When In3AlNAs3 in P3m1 (under biaxial strain of +1.2% in the (0001) plane) is calculated with r2SCAN+SOC, the volume is 24 Å³/atom.
When Cu12Sn3Sb in Fmm2 is calculated with GGA-PBEsol, the mean density of states in a window of roughly ±0.4 eV centred on E_F is 0.252 states/eV per atom.